First-principles data

Formula	Case	Functional	Remark	avg. phonon-defect relaxation rate 1/τ$_{def}$ (f = 1.5 THz) [ns⁻¹]	avg. phonon-defect relaxation rate 1/τ$_{def}$ (f = 2 THz) [ns⁻¹]	avg. phonon-defect relaxation rate 1/τ$_{def}$ (f = 3 THz) [ns⁻¹]	avg. phonon-defect relaxation rate 1/τ$_{def}$ (f = 4 THz) [ns⁻¹]	avg. phonon-defect relaxation rate 1/τ$_{def}$ (f = 6 THz) [ns⁻¹]
monoclinic Ga$_2$O$_3$	point defect Sr$_{\mathrm{Ga}}$, octahedral Ga site, charge -1, no free-carrier scattering, 1e20 defects/cm³	HSE06 (partly with r2SCAN force constants) + T-matrix and Boltzmann transport	the same calculation in r2SCAN missed its lab check on dopants that give free carriers; the defect's scattering is probably a little low	4.8	61	72	93	74